optB88-vdW run on LaPd2Si in R-3m (remark: without LO-TO splitting) finished: highest Γ-point phonon frequency = 281 cm^-1
MACE-MPA-0 (machine-learned potential) run on rhombohedral InAl4PSb4 in R3m finished: mean atomic volume = 29 A^3/atom